First-principles data

Rb3KNa2P2 in P3m1 by r2SCAN+rVV10 → density ρ 2.60 g/cm^3, signed distance to the hull of all other phases (positive above) 3 meV atom⁻¹, cohesive energy 1.98 eV/atom
TiVC2 in R-3m, no. 166 by DFT (PBE) → bulk modulus 279 GPa
baddeleyite-type NbON by DFT (r2SCAN) → ion-clamped dielectric constant (r²SCAN) 9.31
KPtGa2 in R-3m by r2SCAN+rVV10 → mean atomic volume 23.9 Å3/atom
Ti2MoB4 in Pmm2, no. 25 by DFT (r2SCAN) → ΔHf -0.96 eV/atom
KLiSi2O5 in P21, no. 4 by hybrid DFT (HSE06) → calculated direct gap Eg^dir 6.68 eV
ScIn3 in I4/mmm, no. 139 by DFT (r2SCAN) → density ρ 7.09 g/cm^3, signed distance to the hull of all other phases (positive above) 13 meV atom⁻¹, cohesive energy 3.19 eV/atom, DOS at the Fermi level 0.44 per eV per atom
Ra2BaPoO6 in C2/m by hybrid DFT (HSE06) → ΔHf -2.00 eV/atom
BaMn2Cu2As3 in P-4m2 by DFT (r2SCAN) → magnetization M 0.00 μB/atom
Ac2MnMoO6 in P21/c, no. 14 by DFT (r2SCAN) → magnetization M 0.30 μB/atom
CaFeO2Br in P4mm by r2SCAN linear response, mean field → molecular-field Néel point from a linear-response calculation 1039 K
Ba5Ir5Ga in Amm2, no. 38 by DFT (r2SCAN) → density ρ 8.86 g/cm^3, cohesive energy 4.75 eV/atom, DOS at the Fermi level 0.43 per eV per atom
TiFeBe4 in P-3m1 by DFT (r2SCAN) → ΔHf -0.21 eV/atom
Rb2Ag2Ni(CN)4 in C2/m, no. 12 by DFT (r2SCAN) → mean atomic volume 19.0 Å3/atom
double perovskite Cs2CuInBr6 by r2SCAN+rVV10 → density ρ 5.01 g/cm^3, signed distance to the hull of all other phases (positive above) 19 meV atom⁻¹, cohesive energy 3.06 eV/atom
TiH in P63/mmc, no. 194 by DFT (r2SCAN) → density ρ 4.38 g/cm^3, signed distance to the hull of all other phases (positive above) 109 meV atom⁻¹, cohesive energy 3.82 eV/atom, DOS at the Fermi level 0.84 per eV per atom